According to r2SCAN on HSE06 geometries, an iron interstitial (Fe<sub>i</sub>) in β-trisilicon tetranitride (charge +2, spin 2, about Ci symmetry, nucleus: N with 3 Si at 1.76 to 1.78 Å and 1 Fe at 2.38 Å, 2.38 Å from the atom with the most spin, mean of 6 alike) (remark: in a test radical the isotropic part was over 25% off the all-electron value) has a ¹⁴N Fermi contact hyperfine constant of 3.05 MHz and a ¹⁴N anisotropic hyperfine constant b (A∥ = a + 2b) of 0.92 MHz.
According to PBEsol on HSE06 geometries, gallium-site nickel (Ni<sub>Ga</sub>) in hexagonal gallium mononitride (charge -1, spin 1, about C1 symmetry, nucleus: N with 3 Ga at 1.91 Å and 1 Ni at 2.02 Å, 2.02 Å from the atom with the most spin) has a ¹⁴N Fermi contact hyperfine constant of 10.9 MHz, a ¹⁴N anisotropic hyperfine constant b (A∥ = a + 2b) of 2.86 MHz, a C<sub>Q</sub>(¹⁴N) of -0.28 MHz and a ∫(ρ↑ − ρ↓) dV over the atom's Voronoi cell of 0.123 electrons.
At the r2SCAN on HSE06 geometries level, P on Si's site in Si2N2O [Cmc21] (charge 0, spin 1/2, about C1 symmetry, nucleus: N with 2 Si at 1.71 Å and 1 P at 1.81 Å, 1.81 Å from the atom with the most spin) (remark: this charge is never the stable one; in a test radical the isotropic part was over 25% off the all-electron value) shows a ¹⁴N Fermi contact hyperfine constant of 84.3 MHz and a ¹⁴N anisotropic hyperfine constant b (A∥ = a + 2b) of 10.0 MHz.
At the DD-PBE0 on HSE06 geometries level, a nitrogen antisite on the aluminum site (N<sub>Al</sub>) in 2H-aluminium nitride (charge -1, spin 1/2, about Cs symmetry, nucleus: N with 2 N at 1.45 Å, part of the defect and with the most spin) shows a ¹⁴N Fermi contact hyperfine constant of 53.8 MHz, a ¹⁴N anisotropic hyperfine constant b (A∥ = a + 2b) of 37.4 MHz, a C<sub>Q</sub>(¹⁴N) of 4.58 MHz and a ∫(ρ↑ − ρ↓) dV over the atom's Voronoi cell of 0.637 electrons.